Calculated properties

Task: estimate the binary-encounter-Bethe (BEB) theory on G0W0 levels//ωB97X-D3(BJ) result for gaseous GeH2Me2 (name: dimethylgermane) (remark: not checked against measurements).
Answer: 100 eV total electron ionisation (EI) cross-section 10.3 Å², 200 eV total electron ionisation (EI) cross-section 7.83 Å², 500 eV total electron ionisation (EI) cross-section 4.44 Å² and 1000 eV total electron ionisation (EI) cross-section 2.65 Å²

Task: estimate the binary-encounter-Bethe (BEB) theory on G0W0 levels//ωB97X-D3(BJ) result for gaseous ScCl3(OMe2) (name: trichloro(dimethyl ether)scandium) (remark: not checked against measurements).
Answer: 100 eV total electron ionisation (EI) cross-section 20.6 Å², 200 eV total electron ionisation (EI) cross-section 16.2 Å², 500 eV total electron ionisation (EI) cross-section 9.48 Å² and 1000 eV total electron ionisation (EI) cross-section 5.73 Å²

Q: What does binary-encounter-Bethe (BEB) theory on G0W0 levels//ωB97X-D3(BJ) give for gaseous HfCl3(OEt) (name: trichloro(ethoxo)hafnium) (remark: not checked against measurements)?
A: The 100 eV total electron ionisation (EI) cross-section is 20.7 Å², the 200 eV total electron ionisation (EI) cross-section is 16.3 Å², the 500 eV total electron ionisation (EI) cross-section is 9.52 Å² and the 1000 eV total electron ionisation (EI) cross-section is 5.75 Å².

Task: estimate the binary-encounter-Bethe (BEB) theory on G0W0 levels//ωB97X-D3(BJ) result for gaseous P(CF3)3 (name: tris(trifluoromethyl)phosphine) (remark: not checked against measurements).
Answer: 100 eV total electron ionisation (EI) cross-section 17.2 Å², 200 eV total electron ionisation (EI) cross-section 15.8 Å², 500 eV total electron ionisation (EI) cross-section 10.5 Å² and 1000 eV total electron ionisation (EI) cross-section 6.69 Å²

Q: What does binary-encounter-Bethe (BEB) theory on G0W0 levels//ωB97X-D3(BJ) give for gaseous TaCl5(OH2) (name: aquapentachlorotantalum) (remark: not checked against measurements)?
A: The 100 eV total electron ionisation (EI) cross-section is 23.2 Å², the 200 eV total electron ionisation (EI) cross-section is 18.0 Å², the 500 eV total electron ionisation (EI) cross-section is 10.4 Å² and the 1000 eV total electron ionisation (EI) cross-section is 6.27 Å².

Q: What does binary-encounter-Bethe (BEB) theory on G0W0 levels//ωB97X-D3(BJ) give for gaseous SnHF2 (name: difluorohydridotin) (remark: not checked against measurements)?
A: The 100 eV total electron ionisation (EI) cross-section is 6.24 Å², the 200 eV total electron ionisation (EI) cross-section is 5.33 Å², the 500 eV total electron ionisation (EI) cross-section is 3.34 Å² and the 1000 eV total electron ionisation (EI) cross-section is 2.08 Å².

Task: estimate the binary-encounter-Bethe (BEB) theory on G0W0 levels//ωB97X-D3(BJ) result for gaseous GaF2Br (name: bromodifluorogallium) (remark: not checked against measurements).
Answer: 100 eV total electron ionisation (EI) cross-section 8.50 Å², 200 eV total electron ionisation (EI) cross-section 7.40 Å², 500 eV total electron ionisation (EI) cross-section 4.82 Å² and 1000 eV total electron ionisation (EI) cross-section 3.09 Å²

Q: What does binary-encounter-Bethe (BEB) theory on G0W0 levels//ωB97X-D3(BJ) give for gaseous HfHF3 (name: trifluorohydridohafnium) (remark: not checked against measurements)?
A: The 100 eV total electron ionisation (EI) cross-section is 7.66 Å², the 200 eV total electron ionisation (EI) cross-section is 6.84 Å², the 500 eV total electron ionisation (EI) cross-section is 4.44 Å² and the 1000 eV total electron ionisation (EI) cross-section is 2.81 Å².

Task: estimate the binary-encounter-Bethe (BEB) theory on G0W0 levels//ωB97X-D3(BJ) result for gaseous SiEt2Cl2 (name: dichlorodiethylsilane) (remark: not checked against measurements).
Answer: 100 eV total electron ionisation (EI) cross-section 20.9 Å², 200 eV total electron ionisation (EI) cross-section 16.2 Å², 500 eV total electron ionisation (EI) cross-section 9.28 Å² and 1000 eV total electron ionisation (EI) cross-section 5.57 Å²

Task: estimate the binary-encounter-Bethe (BEB) theory on G0W0 levels//ωB97X-D3(BJ) result for gaseous GeHF2 (name: difluorogermyl radical) (remark: not checked against measurements).
Answer: 100 eV total electron ionisation (EI) cross-section 5.68 Å², 200 eV total electron ionisation (EI) cross-section 4.92 Å², 500 eV total electron ionisation (EI) cross-section 3.11 Å² and 1000 eV total electron ionisation (EI) cross-section 1.94 Å²

Q: What does binary-encounter-Bethe (BEB) theory on G0W0 levels//ωB97X-D3(BJ) give for gaseous HfCl3(OSiMe3) (name: trichloro(trimethylsiloxo)hafnium) (remark: not checked against measurements)?
A: The 100 eV total electron ionisation (EI) cross-section is 27.0 Å², the 200 eV total electron ionisation (EI) cross-section is 21.2 Å², the 500 eV total electron ionisation (EI) cross-section is 12.3 Å² and the 1000 eV total electron ionisation (EI) cross-section is 7.39 Å².

Q: What does binary-encounter-Bethe (BEB) theory on G0W0 levels//ωB97X-D3(BJ) give for gaseous Nb(vinyl)F4 (name: tetrafluoro(vinyl)niobium) (remark: not checked against measurements)?
A: The 100 eV total electron ionisation (EI) cross-section is 13.5 Å², the 200 eV total electron ionisation (EI) cross-section is 11.8 Å², the 500 eV total electron ionisation (EI) cross-section is 7.52 Å² and the 1000 eV total electron ionisation (EI) cross-section is 4.72 Å².